Task: estimate the DFT-r2SCAN result for heavily doped CdTe (F-43m) with 3.12% substitution of Te by Sb ([Sb] = 4.5×10²⁰ cm⁻³) (periodic dopant array, charge state q = 0, cell fixed to the undoped r2SCAN+rVV10 lattice, no SOC) (remark: the same calculation in HSE06 missed its lab check).
Answer: calculated change in the band gap on doping (between the host-like band edges) -0.085 eV